{"formula": "free sheet of graphene", "case": "one impact of a neutral 25 eV Ar atom, incident along the normal, on a line that passes 1.10 Å from C at the top and 1.11 Å from C at the top, slab at 0 K", "xc": "r2SCAN molecular dynamics", "remark": "not checked against measurements; one trajectory, not a mean", "no. of slab bonds still broken at the end": 0.00}
{"formula": "Cl/Si(100)-(2×1) (two Cl per dimer, one on each atom)", "case": "one impact of a neutral 50 eV Ar atom, incident at 75° from the normal, on a line that passes 1.52 Å from Cl 1.9 Å above the top and 0.90 Å from Cl 1.9 Å above the top, slab at 0 K", "xc": "r2SCAN molecular dynamics", "remark": "not checked against measurements; one trajectory, not a mean", "no. of slab bonds still broken at the end": 0.00}
{"formula": "fluorinated monoclinic HfO2(-111), with 18.3 F per nm²", "case": "one impact of a neutral 25 eV Ar atom, incident along the normal, aimed at a point 0.1 Å from the middle of the widest gap between the top atoms, on a line that passes 1.73 Å from F 1.0 Å above the top and 1.85 Å from F 0.3 Å above the top, slab at 0 K", "xc": "RPBE molecular dynamics", "remark": "not checked against measurements; the slab relaxed to another structure in this functional; one trajectory, not a mean", "no. of slab bonds still broken at the end": 0.00}
{"formula": "clean W(110) surface", "case": "one impact of a neutral 5 eV F atom, incident along the normal, aimed at a point 0.1 Å from the highest W atom, on a line that passes 0.10 Å from W at the top and 1.48 Å from W 2.1 Å below the top, slab at 0 K", "xc": "r2SCAN molecular dynamics", "remark": "not checked against measurements; one trajectory, not a mean", "no. of slab bonds still broken at the end": 0.00}
{"formula": "clean Mo(110) surface", "case": "one impact of a neutral 5 eV F atom, incident along the normal, aimed at a point 0.1 Å from the highest Mo atom, on a line that passes 0.10 Å from Mo at the top and 1.47 Å from Mo 2.1 Å below the top, slab at 0 K", "xc": "r2SCAN molecular dynamics", "remark": "not checked against measurements; one trajectory, not a mean", "no. of slab bonds still broken at the end": 0.00}
{"formula": "monolayer of MoS2", "case": "one impact of a neutral 15 eV Ar atom, incident along the normal, aimed at a point 0.1 Å from the middle of the widest gap between the top atoms, on a line that passes 1.73 Å from S at the top and 1.87 Å from S at the top, slab at 0 K", "xc": "r2SCAN molecular dynamics", "remark": "not checked against measurements; one trajectory, not a mean", "no. of slab bonds still broken at the end": 0.00}
{"formula": "structurally rearranged amorphous Si3N4 surface bearing NH2 and NH groups", "case": "one impact of a neutral 15 eV Ar atom, incident along the normal, aimed at a point 0.1 Å from the middle of the widest gap between the top atoms, on a line that passes 1.87 Å from H 2.1 Å below the top and 0.54 Å from N 3.1 Å below the top, slab at 0 K", "xc": "PBEsol molecular dynamics", "remark": "not checked against measurements; one trajectory, not a mean; a learned potential made the glass", "no. of slab bonds still broken at the end": 0.00}
{"formula": "clean Pt(111) surface", "case": "one impact of a neutral 6.8 eV Xe atom, incident at 45° from the normal, on a line that passes 1.31 Å from Pt at the top and 1.61 Å from Pt at the top, slab at 0 K", "xc": "r2SCAN molecular dynamics", "remark": "not checked against measurements; one trajectory, not a mean", "no. of slab bonds still broken at the end": 0.00}